Simulation summary

Within PBEsol, ScSb5O12 (R-3m) (on the lattice of LaSb5O12) is found to have a ⟨d_NN⟩ of 2.037 angstrom and a mean distance d_avg of the 12 nearest atoms from the Sc site of 2.637 angstrom.

Within HSE06@PBE, an ultrathin sheet of Sb₂STe₂ (+2.25% biaxial strain in its plane) (remark: doubtful: the k-points may have missed a band edge, or a crossing of bands) is found to have an electron affinity of 4.84 eV.

YAlO₃ (yttrium orthoaluminate) (Imma) (+2% biaxial strain in the (001) plane, other dimensions held) was studied in PBE, where its electron effective mass m* equals 0.83 m0.

BiSbSe₂Te (R3m) (+1% uniaxial strain along [1-100]) was studied in PBE+D3(BJ), where its atomic volume equals 28.9 Å^3/atom.

Within LAK, Hf₂ZrSiO₈ (Cmmm) is found to have an electron effective mass m* of 1.09 m0.

BaMgMoWO8 (I-4) was studied in PBEsol, where its ρ equals 5.746 g/cm^3, its ⟨d_NN⟩ equals 1.896 angstrom, its unit cell dimension a equals 5.374 angstrom, its lattice constant c equals 11.40 angstrom and its mean distance d_avg of the 8 nearest atoms from the Mg site equals 2.423 angstrom.

Mg₂ZnO₃ (P-3m1) (-2.4% uniaxial strain along [0001]) was studied in PBE (remark: without LO-TO splitting), where its top zone-centre optical mode equals 607 cm^-1.

An ultrathin sheet of LiCuBr₂ (+1% uniaxial strain in its plane, at right angles to a shortest lattice vector) was studied in HSE06+D3(BJ) (remark: doubtful: the reference from which the result counts may be unsound), where its electron affinity equals 2.71 eV.